## polar o-ZrO2 co-doped on the cation sublattice with Y (6.25%) and Nb (6.25%), lattice-matched to the polar phase's (001) plane under 0% biaxial strain, own minimum-energy orientation, cation disorder from a single Zr28Y2Nb2O64 SQS
r2SCAN+rVV10 results
remark: not checked against measurements
calculated band gap (counting any defect levels): 3.6 eV